First-principles data

- RuAl(110) with 1.0 F per nm² on its terrace, etch step *RuF2 + *F → RuF3(g) (the Ru is an adatom, and takes F from the terrace), 1.00 nm² cell: RPBE//r2SCAN+rVV10 (remark: not checked against measurements; a structure isn't fully relaxed; its electronic state is in doubt; r2SCAN+rVV10's magnetism here may be an artefact; the open-shell product is less sure) reaction energy (to the separated products) 3.90 eV, desorption energy of the gaseous product 3.12 eV, desorption energy of the gaseous product (from its lowest adsorbed form found) 3.95 eV
- single Au adatom at a close-packed step of Ta(110): GGA-PBEsol (remark: the same calculation in r2SCAN+rVV10 missed its lab check on barriers) hopping barrier on the upper terrace 0.428 eV, hopping barrier along the step's foot 0.437 eV, Ehrlich-Schwoebel barrier by a hop (descent saddle less terrace saddle) 0.209 eV, barrier for descending the step by exchange, from its upper edge 0.916 eV, Ehrlich-Schwoebel barrier by exchange (descent saddle less terrace saddle) 0.686 eV
- an extra O atom in amorphous Ru50Ti50, in one cell, at the highest saddle of the easiest endless path, with nearby atoms Ti 1.92, Ti 2.00, Ti 2.02, Ru 2.11, Ru 2.19 Å away: r²SCAN (remark: a learned potential made the glass) Bader charge of O -1.28 e, rough partial volume of O 6.9 Å³, largest displacement of a host atom (one of Ru) 0.61 Å
- 4H-silicon carbide, platinum at the silicon position, 4H polytype, charge -1, spin 3/2, on the hexagonal site of Si, about C3v symmetry, nucleus: Pt with 4 C at 2.07 to 2.09 Å, part of the defect and with the most spin: PBEsol on HSE06 geometries (remark: transition-metal guests' couplings missed their lab check; the orbital term is left out, and may be large) axial ¹⁹⁵Pt hyperfine coupling b (A∥ = a + 2b) -5.58 MHz
- amorphous oxide with a metal composition of In:Ga:Zn = 1:1:2, Ga atom (bonded to 4 O; 3.72 Å from the defect) at interstitial H (charge -1; as H on metal; nearest metals Zn at 1.6 Å, Ga at 1.7 Å, Ga at 3.5 Å, In at 3.5 Å and In at 3.6 Å): LAK on r2SCAN geometries (remark: such values missed their lab check; a learned potential made the glass; usually not the lowest form at this charge; the sign means little, as η is near 1) quadrupole coupling C_Q of ⁷¹Ga 15.6 MHz
- Si_Al near the a-Al₂O₃/a-InGaZn₄O₇ interface, 5.2 Å into the amorphous Al2O3 from interface 1, at a site bonded to 4 O, Fermi level at the VBM of amorphous InGaZn4O7, against Si and fcc Al: HSE (remark: one site in one model; a hybrid's energy for a metal is a doubtful reference; not checked against measurements) formation energy (charge +1) -1.44 eV
- ordered Mg₀.₇₅Cd₀.₂₅Te (P4̄3m, cubic), tantalum interstitial, ordered alloy: r2SCAN+rVV10 (remark: the spin is unsure; a lower state may be missing) unpaired electrons (charge +3) 2, unpaired electrons (charge +2) 3, unpaired electrons (charge +1) 2, local moment on the Ta atom (charge +3, in its PAW sphere) 1.33 μB, local moment on the Ta atom (charge +2, in its PAW sphere) 1.81 μB, local moment on the Ta atom (charge +1, in its PAW sphere) 1.31 μB
- bare TiN(100), ordered monolayer of the carboxylic acid C19H38O2 (R-COOH → RCOO* + ½ H2, R = octadecyl), 3.74 molecules per nm², 1 per cell: optB88-vdW on rev-vdW-DF2 geometries (remark: not checked against measurements; noisy by about 0.05 eV) work function of the uncoated surface 3.20 eV
- SiO₂ on Si₀.₅Ge₀.₅(001) strained to the silicon lattice, Si dangling bond (backed by two Si and one Ge, a centre of the Pb family) near the interface, 0.9 Å into the Si0.5Ge0.5 from interface 1, total charge 0, reaction: Si• + HCl → Si-Cl + H: r²SCAN (remark: one path at one site in one model; a route with other bond changes is lower; the released atom ends up bonded, not free; not checked against measurements) energy of the transition state relative to the neutral dangling bond alone and HCl in the gas 0.97 eV
- amorphous In-Zn oxide (In:Zn = 1:1), Zn atom (bonded to 4 O; 3.32 Å from the defect) at interstitial H (charge +1; as a hydroxyl; nearest metals In at 2.6 Å, In at 2.6 Å, In at 2.8 Å, Zn at 2.9 Å and Zn at 3.1 Å): HSE06 on r2SCAN geometries (remark: such values missed their lab check; a learned potential made the glass; the sign means little, as η is near 1) quadrupole coupling C_Q of ⁶⁷Zn -15.2 MHz
- α-quartz SiO2(0001) with 9.7 F per nm², etch step (*O)SiF3 + *Si-F → *O-*Si + SiF4(g) (SiF4 leaving, with a neighbour's F; once the site has reacted with 1 HF), 1.44 nm² cell: transition-state theory on rev-vdW-DF2//r2SCAN+rVV10 (remark: r2SCAN+rVV10 missed its lab check on barriers) log10 of the rate constant of crossing the barrier in s⁻¹ (25 °C) -36.2, log10 of the rate constant of crossing the barrier in s⁻¹ (250 °C) -15.7, log10 of the rate constant of crossing the barrier in s⁻¹ (600 °C) -4.8
- corundum (alumina), magnesium at the aluminum position paired with a copper interstitial, charge +1, spin 1/2, about C1 symmetry, nucleus: O with 4 Al at 1.93 to 2.07 Å and 1 Cu at 1.95 Å, 1.95 Å from the atom with the most spin: HSE principal ¹⁷O hyperfine value (smallest in size) -19.0 MHz, principal ¹⁷O hyperfine value (middle in size) -19.0 MHz, principal ¹⁷O hyperfine value (largest in size) -62.6 MHz, core-polarization part of the isotropic ¹⁷O hyperfine coupling 11.1 MHz
- monoclinic zirconia, germanium at the zirconium position paired with strontium at the zirconium position, charge -1, spin 1/2, about C1 symmetry, nucleus: Zr with 7 O at 2.00 to 2.36 Å, 2.15 Å from the atom with the most spin: DD-PBE0 on HSE06 geometries (remark: this charge is never the stable one; the isotropic part lacks core polarization) axial ⁹¹Zr hyperfine coupling b (A∥ = a + 2b) -0.61 MHz
- zirconium silicate (ZrSiO₄) (I4₁/amd, tetragonal), silicon vacancy defect, charge 0, spin 1, about C1 symmetry, nucleus: Si with 4 O at 1.62 to 1.64 Å, 3.07 Å from the atom with the most spin: r2SCAN on HSE06 geometries (remark: a lower, rearranged state exists; the state is in doubt; the isotropic part lacks core polarization) isotropic ²⁹Si hyperfine coupling a 0.66 MHz, axial ²⁹Si hyperfine coupling b (A∥ = a + 2b) -0.40 MHz
- amorphous Ga-Zn-O with Ga:Zn = 5:1, 12 Zn atoms, quenched sample no. 5, free of defects: r²SCAN (remark: not checked against measurements; a learned potential made the glass) standard deviation over atoms of the initial-state Zn 1s shift 0.23 eV, lowest initial-state Zn 1s binding-energy shift (relative to their mean) -0.39 eV, highest initial-state Zn 1s binding-energy shift (relative to their mean) 0.34 eV
- the first transition state in the aqueous oxidation of the Si-Si bond of Si(OH)F-Si on an edge of a ten-atom cage cut from silicon and capped with H, as on a (100) face (a cluster model of silicon) by H2SO5, 3 further explicit waters, etchant at 1 mol/L, its parts already together, multistep oxidation; at this point: Si-O forms and H transfer: ωB97M-V/SMD//B3LYP-D4 Si-Si Wiberg bond order (bond to the leaving group) 0.89, intrinsic atomic orbital charge on the central Si 1.15 e, intrinsic atomic orbital charge on the leaving Si -0.03 e, Si-O Wiberg bond order (forming bond) 0.33
- net deposition reaction 5 Ti(C₆H₆)₂(gas) + 2 Si₂Cl₆(gas) + 6 H₂(gas) = Ti₅Si₄(solid) + 10 C₆H₆(gas) + 12 HCl(gas): optB88-vdW//rev-vdW-DF2 (remark: this method missed its lab check, putting depositions too far uphill) electronic reaction energy 2.67 eV, reaction free energy with each gas at 1 bar (200 °C) -3.41 eV, reaction free energy with each gas at 1 bar (300 °C) -4.68 eV, reaction free energy with each gas at 1 bar (400 °C) -5.93 eV
- Si(100)(2×1) with two H atoms per dimer (one on each Si), etch step (*Si)2(*SiH)Si• + Cl2(g) → (*Si)2(*SiH)SiCl + Cl(g) (the dangling bond taking Cl from Cl2), lateral cell size: 1.18 nm²: HSE06-D3(BJ)//r2SCAN+rVV10 (remark: not checked against measurements; other bonds change too; without the halogen atom's spin-orbit coupling) reaction energy (from the separated reactants to the separated products) -1.65 eV, reaction energy (from the separated reactants to the adsorbed products, before desorption) -3.55 eV
- amorphous In-Ga-O with In:Ga = 1:5, O atom (bonded to 4 Ga; to 3 Ga without the defect; 2.81 Å from the defect) at an O vacancy holding one H (charge +1; as H on metal; the missing O was bonded to 1 In and 2 Ga; nearest metals Ga at 1.7 Å, Ga at 1.8 Å, In at 2.6 Å, Ga at 3.3 Å and In at 3.7 Å): LAK on r2SCAN geometries (remark: such values missed their lab check; a learned potential made the glass) quadrupole coupling C_Q of ¹⁷O -1.89 MHz
- RuSi (Pm-3m), free-standing 1.86 nm thick (110) film, 9 atomic layers: RPBE on rescaled r2SCAN geometries (remark: this method missed its lab check on elements' work functions) work function 4.80 eV
- reaction Ir(EtCp)(cod)* → Ir(cod)* + (EtCp)* on Ir(100), cod: 1,5-cyclooctadiene: r2SCAN+rVV10//rev-vdW-DF2 (remark: this method puts whole depositions too far uphill) reaction energy (each species adsorbed separately) -4.26 eV
- bare (110) face of InP, O atom (bonded to C, and to In of the surface) of intact adsorbed HCOOH, adsorbed at an areal density of 0.68/nm²: HSE06 ΔSCF on r2SCAN+rVV10 geometries (remark: not checked against measurements; less sure, as electrons probably drifted into a level that the hole pulls down) core-level O 1s binding-energy shift (relative to O bonded to C in gaseous HCOOH) -1.20 eV
- Ge DB (Ge_2Si back-bonded) near SiO₂/relaxed Si₀.₂₅Ge₀.₇₅(001), 0.5 Å into the Si0.25Ge0.75 from interface 2, total charge 0, reaction: Ge-H + H′2 → Ge-H′ + HH′: r2SCAN+rVV10 (remark: one path at one site in one model; the same calculation in HSE06 missed its lab check) energy of the initial state relative to the neutral passivated site alone and H2 in the gas -0.09 eV, energy of the transition state relative to the neutral passivated site alone and H2 in the gas 2.81 eV, energy of the final state relative to the neutral passivated site alone and H2 in the gas 0.57 eV
- amorphous Ga-Zn-O with Ga:Zn = 2:1, Zn atom (bonded to 4 O; 3.29 Å from the defect) at interstitial H (charge -1; as H on metal; nearest metals Ga at 1.5 Å, Ga at 2.6 Å, Ga at 2.8 Å, Ga at 3.1 Å and Zn at 3.1 Å): r²SCAN (remark: such values missed their lab check; a learned potential made the glass; usually not the lowest form at this charge; includes a lasting rearrangement of the glass; the sign means little, as η is near 1) quadrupole coupling C_Q of ⁶⁷Zn 21.6 MHz, field-gradient asymmetry η 0.92